Calculated properties

Formula, Space group, Functional, Remark, Result
Ag3Mg4Mo6O24, "P-1, triclinic", DFT (r2SCAN), -, elastic constant C45 0.3 GPa; elastic constant C46 -2.6 GPa; elastic constant C56 -1.8 GPa
monoclinic Nb6C5, "C2/m, monoclinic", DFT (r2SCAN), -, elastic constant C11 452 GPa; elastic constant C12 136 GPa; elastic constant C13 143 GPa; elastic constant C22 459 GPa; elastic constant C23 154 GPa; elastic constant C33 461 GPa
Ca2Cr2O7, "P-1, triclinic", r²SCAN+U, -, elastic constant C44 25.6 GPa; elastic constant C55 47.0 GPa; elastic constant C66 42.2 GPa; elastic constant C14 -1.5 GPa; elastic constant C15 -21.4 GPa; elastic constant C16 -21.5 GPa
La3Ag2In2, "C2/m, monoclinic", DFT (r2SCAN), -, elastic constant C11 79.7 GPa; elastic constant C12 40.8 GPa; elastic constant C13 34.8 GPa; elastic constant C22 80.9 GPa; elastic constant C23 46.1 GPa; elastic constant C33 77.9 GPa
CaAuSn2, "Cmcm, orthorhombic", DFT (r2SCAN), elastically unstable, elastic constant C44 -4.6 GPa; elastic constant C55 42.4 GPa; elastic constant C66 16.1 GPa
Mo2Si4O7(PO4)4, "P-1, triclinic", r²SCAN+U, -, elastic constant C45 -2.6 GPa; elastic constant C46 -3.4 GPa; elastic constant C56 -6.4 GPa
BaCuCmTe3, "Cmcm, orthorhombic", r²SCAN+rVV10, -, elastic constant C44 6.1 GPa; elastic constant C55 23.5 GPa; elastic constant C66 34.4 GPa
C13H7Cl3O2, P-1, r²SCAN+rVV10, -, elastic constant C45 -0.1 GPa; elastic constant C46 -1.5 GPa; elastic constant C56 2.9 GPa